Calculated properties

| compound | symmetry | theory | real part of the dielectric constant at a wavelength of 633 nm | ε<sub>2</sub> at 633 nm |
|---|---|---|---|---|
| La<sub>6</sub>In<sub>2</sub>ON | Fm-3m, cubic | r²SCAN+rVV10 | -6.8 | 18 |
| Sc<sub>3</sub>PdGa<sub>5</sub> | P-62m, hexagonal | r2SCAN | 9.1 | 30 |
| La<sub>2</sub>Rh<sub>4</sub>AuGe<sub>3</sub> | P-4m2, tetragonal | r2SCAN | -0.22 | 18 |
| Sr<sub>2</sub>CuIn<sub>7</sub> | P-4m2, tetragonal | r2SCAN | -5.7 | 27 |